1. InNaF4 (I41/amd): r²SCAN net spin moment 0.00 μB/atom
2. Dy2GeI2 (R-3m): optB86b-vdW (remark: 4f moments left out) net spin moment 0.00 μB/atom
3. Be2Zr2I (P-6m2): r²SCAN net spin moment 0.00 μB/atom
4. NiLaAsO (P4/nmm): PBE net spin moment 0.00 μB/atom
5. Lu2NiIn (Cmcm): r²SCAN net spin moment 0.00 μB/atom
6. Be2Ca3As2S2 (R-3m): r²SCAN net spin moment 0.00 μB/atom
7. LaIrAs (I41md): r2SCAN+rVV10 net spin moment 0.00 μB/atom
8. ZrGaTe (P4/nmm): r2SCAN+rVV10 net spin moment 0.00 μB/atom
9. PbRhBa (Pnma): PBE net spin moment 0.00 μB/atom
10. Cd3O2Cl2 (P21/c): r²SCAN net spin moment 0.00 μB/atom
11. HgSb2F12 (R-3): r2SCAN+rVV10 net spin moment 0.00 μB/atom
12. PbBaLi2S4 (I-42m): r2SCAN+rVV10 net spin moment 0.00 μB/atom
13. cubic perovskite cesium magnesium chloride (Pm-3m): r2SCAN+rVV10 net spin moment 0.00 μB/atom
14. NiAs-type niobium monosulfide: PBE net spin moment 0.00 μB/atom
15. Os2W (C2/m): r²SCAN net spin moment 0.00 μB/atom
16. TiNi6Si (Fm-3m): r²SCAN net spin moment 0.00 μB/atom